First-principles data

Calculations on Li3TaSSe3 in R3m with DFT-PBEsol (remark: doubtful) yield a mean electron effective mass of 1.64 electron masses.